BeLi2I4 (I-42m) by hybrid DFT (HSE06) => computed band-gap energy 5.31 eV
TlLiKF5 (C2/c) by hybrid DFT (HSE06) => computed band-gap energy 5.24 eV
PuYNa2O4 (P2/m) by hybrid DFT (HSE06) => computed band-gap energy 2.69 eV
olivine-type MnCaSiO4 by hybrid DFT (HSE06) => computed band-gap energy 4.22 eV
TlPuO4 (P21/c) by hybrid DFT (HSE06) => computed band-gap energy 2.93 eV
Zr2GaAl2 (Fdd2) by DFT (r2SCAN) => computed band-gap energy 0.00 eV
NpRbO3 (Pm-3m) by hybrid DFT (HSE06) => computed band-gap energy 1.58 eV
NpInMg2O6 (R3) by DFT (r2SCAN) => computed band-gap energy 1.09 eV
LiZn(SO4)F (Pnma) by hybrid DFT (HSE06) => computed band-gap energy 6.70 eV
Ru3LuO9 (P21/m) by hybrid DFT (HSE06) => computed band-gap energy 1.44 eV
NpAgRbSe3 (Cmcm) by hybrid DFT (HSE06) => computed band-gap energy 1.65 eV
HgCu2SiSe3S (Cm) by DFT (r2SCAN) => computed band-gap energy 0.37 eV
Rh2MgO4 (Pnma) by hybrid DFT (HSE06) => computed band-gap energy 3.00 eV
PaThN3 (Pnma) by hybrid DFT (HSE06) => computed band-gap energy 3.20 eV
Al10Si2O19 (Pm) by DFT (r2SCAN) => computed band-gap energy 4.44 eV
La4YC10 (Fmmm) by DFT (r2SCAN) => computed band-gap energy 0.00 eV
Ga2Ca2Se2S3 (P-3m1) by hybrid DFT (HSE06) => computed band-gap energy 1.87 eV
URb2Br6 (Fm-3m) by hybrid DFT (HSE06) => computed band-gap energy 2.99 eV
ZrY3Sb5 (P63/mcm) by r2SCAN+rVV10 => computed band-gap energy 0.00 eV
PuAgRbSeS2 (P21/m) by hybrid DFT (HSE06) => computed band-gap energy 0.46 eV
IrRhAlO6 (P-31c) by hybrid DFT (HSE06) => computed band-gap energy 0.00 eV
Sn4SiSe6 (Cc) by hybrid DFT (HSE06) => computed band-gap energy 1.53 eV
Li3Ag2Cl6 (C2/m) by hybrid DFT (HSE06) => computed band-gap energy 0.00 eV
NpB3H12 (Fm-3c) by hybrid DFT (HSE06) => computed band-gap energy 3.47 eV
RhBa4 (Cmce) by r2SCAN+rVV10 => computed band-gap energy 0.00 eV
Li2FeCO7P (P-1) by hybrid DFT (HSE06) => computed band-gap energy 3.67 eV
Cu2YbCa2O4Cl2 (I4/mmm) by hybrid DFT (HSE06) => computed band-gap energy 0.00 eV
Na2SrThBr8 (P2/m) by hybrid DFT (HSE06) => computed band-gap energy 4.39 eV
Ga2AgNaS4 (I-4) by hybrid DFT (HSE06) => computed band-gap energy 2.94 eV
IrGaSe3 (Pnma) by hybrid DFT (HSE06) => computed band-gap energy 2.35 eV
PtNiLa2O6 (C2/m) by r2SCAN+U => computed band-gap energy 2.20 eV
CdMgBaCl6 (P-31c) by r2SCAN+rVV10 => computed band-gap energy 5.07 eV